First-principles data

Ge4La2MgPd3 (P-4m2) was studied in DFT-r2SCAN, where its states at the Fermi level per eV per atom of its element (La 5d) equals 0.47, its states at the Fermi level per eV per atom of its element (La 4f) equals 0.096, its states at the Fermi level per eV per atom of its element (Pd 4d) equals 0.24, its states at the Fermi level per eV per atom of its element (Ge 4s) equals 0.055 and its states at the Fermi level per eV per atom of its element (Ge 4p) equals 0.40.
Within DFT-r2SCAN, AlAu11Ca (C2/m) is found to have a states at the Fermi level per eV per atom of its element (Ca 3d) of 0.24, a states at the Fermi level per eV per atom of its element (Au 5d) of 0.081 and a states at the Fermi level per eV per atom of its element (Al 3p) of 0.44.
Ga4Ir3La2Ru (P-4m2) was studied in DFT-r2SCAN, where its states at the Fermi level per eV per atom of its element (La 5d) equals 0.46, its states at the Fermi level per eV per atom of its element (La 4f) equals 0.070, its states at the Fermi level per eV per atom of its element (Ru 4d) equals 0.59, its states at the Fermi level per eV per atom of its element (Ir 5d) equals 0.46, its states at the Fermi level per eV per atom of its element (Ga 4s) equals 0.062 and its states at the Fermi level per eV per atom of its element (Ga 4p) equals 0.41.
BGa2Ni8 (Immm) was studied in DFT-r2SCAN, where its states at the Fermi level per eV per atom of its element (Ni 3d) equals 0.65, its states at the Fermi level per eV per atom of its element (Ga 4s) equals 0.045, its states at the Fermi level per eV per atom of its element (Ga 4p) equals 0.22 and its states at the Fermi level per eV per atom of its element (B 2p) equals 0.26.